1. RaBr2 in P-62m: r2SCAN+rVV10 density ρ 5.96 g/cm³, cohesive energy per atom 4.05 eV/atom; vs lab value: RaBr2 (Pnma): density 5.79 g/cm³
2. SOCl2 in P-1: r2SCAN+rVV10 density ρ 2.14 g/cm³, energy above the lowest-energy combination of other phases 6 meV/atom, cohesive energy per atom 2.83 eV/atom
3. Ag4Hf3O8 in R-3m: DFT-PBE density ρ 7.82 g/cm³, energy above the lowest-energy combination of other phases 120 meV/atom, cohesive energy per atom 5.61 eV/atom
4. MgAl2SiN4 in Pc: DFT-r2SCAN density ρ 3.21 g/cm³, energy above the lowest-energy combination of other phases 27 meV/atom, cohesive energy per atom 5.56 eV/atom
5. BaMgPb in P4/nmm: DFT-PBE density ρ 5.87 g/cm³, energy above the lowest-energy combination of other phases -96 meV/atom, cohesive energy per atom 2.61 eV/atom, density of states at the Fermi energy 0.12 per eV per atom
6. KNa2VO4 in I-42m: DFT-r2SCAN density ρ 2.78 g/cm³, cohesive energy per atom 4.74 eV/atom
7. CaAcF5 in I41md: DFT-r2SCAN density ρ 6.25 g/cm³, cohesive energy per atom 5.77 eV/atom
8. alpha-BeCl2 in Ibam: r2SCAN+rVV10 density ρ 2.04 g/cm³, cohesive energy per atom 3.86 eV/atom; vs lab value: density 1.899 g/cm³ (α' (metastable, orthorhombic body-centred, SiS2 type)); BeCl2 (phase not stated): cohesive energy 1058.1 kJ/mol (298.15 K, enthalpy of atomisation at 298 K)